DFT results

According to GGA-PBE, CsRbAgInCl6 (space group F-43m) (remark: doubtful) has a hole mass (harmonic mean over directions) of 0.692 m_e. According to GGA-PBE, the (101) surface of NaGaSe2 (space group I4/mcm) (9.9 Å film) has an electron affinity of 3.46 eV.